DFT results

When the TS for inward diffusion of P at Mo(110) (1.8 P atoms/nm², between its most stable site on the surface and that up to 2.15 Å deep) is calculated with rev-vdW-DF2 (remark: the saddle leads to a state with a displaced host atom), the vibrational frequency of P in the fixed host (lower of two modes across the path) is 427 cm⁻¹ and the vibrational frequency of P in the fixed host (higher of two modes across the path) is 474 cm⁻¹.
When the transition state for diffusion of P into the Si-terminated C49-TiSi2(021) surface (axes a < c < b, 1.2 P atoms/nm², between its most stable site up to 2.37 Å deep and that 2.37 to 4.73 Å deep) is calculated with rev-vdW-DF2 (remark: the real surface would probably be partly covered by its own adatoms; rough, as the saddle is mainly a motion of other atoms; the saddle leads to a state with a displaced host atom), the vibrational frequency of P in the fixed host (lower of two modes across the path) is 362 cm⁻¹ and the vibrational frequency of P in the fixed host (higher of two modes across the path) is 382 cm⁻¹.
When Si-terminated NbSi2(10-12) with P at the transition state for inward diffusion (1.0 P atoms/nm², between its most stable site on the surface and that up to 2.15 Å deep) is calculated with rev-vdW-DF2 (remark: the saddle leads to a state with a displaced host atom), the vibrational frequency of P in the fixed host (lower of two modes across the path) is 311 cm⁻¹ and the vibrational frequency of P in the fixed host (higher of two modes across the path) is 415 cm⁻¹.